Br2Cs2F4Zr in P4/mmm / PET-MAD-S 1.6 (machine-learned potential) (remark: without LO-TO splitting) / highest zone-center phonon: 558 cm-1
Pt3Se4Te2 in P-3m1, 33% unlike-species pairs, P-3m1 ordering / PBE+D3(BJ) / density: 10.12 g/cm³ / mean distance to the nearest neighbour: 2.589 Å / lattice constant a: 3.873 Å / lattice constant c: 14.60 Å
CdCu2MgO4 in Pm / PBE / magnetic moment: 0.2 μB/atom
Au7Bi3In3Sn2 in P3m1, biaxially strained by -0.5% in the (0001) plane / PBE / volume: 25 Å³/atom
ScIn2AlO6 in R3 / SevenNet-l3i5 (machine-learned potential) (remark: without LO-TO splitting) / highest zone-center phonon: 617 cm-1
VSSe in P-3m1 / LDA (remark: doubtful: it includes the strain energy of another functional's geometry) / formation energy: -0.9 eV/atom
C6GeSi5 in P3m1, ε_[11-20] = -3%, uniaxial / LDA / hole mass (harmonic mean over directions): 0.580 m_e / energy relative to the unstrained cell: 14.35 meV/atom / uniaxial stress, positive in tension: -14.84 GPa
WTi3Se5TeS2 in P3m1, +3% shear strain between [1-100] and [0001] / rVV10 / density of states within about 0.4 eV of the Fermi level: 0.400 states/eV per atom